{"compound": "C3 Ge1 Si5 Sn3", "space_group": "Cm, no. 8", "method": "SG4", "energy of mixing from SnGe2C and SnSi2C in the R3m structure [meV/atom]": 17.97}